[r²SCAN] PtCoTi [P4/nmm, #129]: bulk modulus B0 = 180 GPa